Crystal  Space group  Method  Remark  Result
W2LaRbO8  P4/nnc  DFT-HSE06  -  calculated E_g (direct) 6.16 eV; calculated density 5.92 g/cm^3; energy relative to competing phases -25 meV atom⁻¹
CoSiF6  R-3  r2SCAN+U  the magnetic order is undecided  net spin moment 0.00 μB/atom
AlBe2Sr2LiO6  P-3m1  DFT-r2SCAN  -  net spin moment 0.00 μB/atom
HgAgRb2F6  I4/mmm  DFT-r2SCAN  -  calculated density 5.47 g/cm^3; energy relative to competing phases 16 meV atom⁻¹; E_coh 3.12 eV atom⁻¹
ordered Cs0.5Na0.5MnAs  P4/nmm  r2SCAN+rVV10  -  heat of formation -0.66 eV atom⁻¹
AuNa4TeO6  C2/m  DFT-r2SCAN  -  calculated band gap E_g 0.94 eV
Ca2BaSb2  P-3m1  diffusion Monte Carlo on cohesion (with LDA's fixed nodes)  -  DMC cohesive energy 3.40 eV atom⁻¹
EuSiO3  Pm-3m  DFT-PBE  -  heat of formation -2.64 eV atom⁻¹